optB88-vdW//rev-vdW-DF2 run on dissociation of adsorbed N2H4 into 2 adsorbed NH2 on Ru(0001) at an O precoverage of 11.8 nm⁻², in-plane cell area 1.02 nm² (remark: the same calculation in rev-vdW-DF2 missed its lab check on clean surfaces' barriers; the layer rearranges into a higher form than its reference, and a lower one may exist; any barrier to entering the layer is left out) finished: E_a,app (from the gas-phase reactant) = -0.52 eV
RPBE//rev-vdW-DF2 run on dissociation of adsorbed SiH3Cl into adsorbed SiH2Cl and H on O-covered, Si-terminated tetragonal MoSi2(112) (12.1 O nm⁻²), in-plane cell area 1.24 nm² (remark: the layer has a lower arrangement that the search missed; the surface itself rearranges; may include a further rebuilding of the surface) finished: E_a,app (from the gas-phase reactant) = 1.51 eV
optB88-vdW//rev-vdW-DF2 run on the reaction HCOOH* → HCOO* + H* on Rh(111) precovered with 6.0 Cl per nm², 1.01 nm² cell (remark: the same calculation in rev-vdW-DF2 missed its lab check on clean surfaces' barriers; any barrier to entering the layer is left out) finished: E_a,app (from the gas-phase reactant) = -0.21 eV
optB88-vdW//rev-vdW-DF2 run on surface reaction MoO2Cl2_ads → MoOCl2_ads + O_ads on Mo(110) with 7.1 × 10¹⁴ cm⁻² of preadsorbed NH, in-plane cell area 1.12 nm² (remark: the same calculation in rev-vdW-DF2 missed its lab check on clean surfaces' barriers; the layer has a lower arrangement that the search missed; the layer rearranges into a higher form than its reference, and a lower one may exist; the search may have missed a lower arrangement of the layer) finished: E_a,app (from the gas-phase reactant) = -3.91 eV, transition-state energy relative to that on the clean surface, both referenced to the gas phase = 0.80 eV